Calculated properties

With DFT (PBEsol), we obtain for tetragonal InGa2AlP4 [No. 82] an elastic Debye temperature of 402.8 K.
With r2SCAN meta-GGA, we obtain for trigonal MgCd2O3 [No. 164] (remark: without LO-TO splitting) a top optical phonon of 522 cm⁻¹.
Calculations on tetragonal ordered Mg0.8Zn0.2O [No. 87] with HSE06 hybrid DFT yield an energy of formation of -2.57 eV per atom.
Calculations on trigonal Rh3Zn2Sb [No. 164] with r2SCAN+SOC yield a volume of 14.5 Å³ per atom.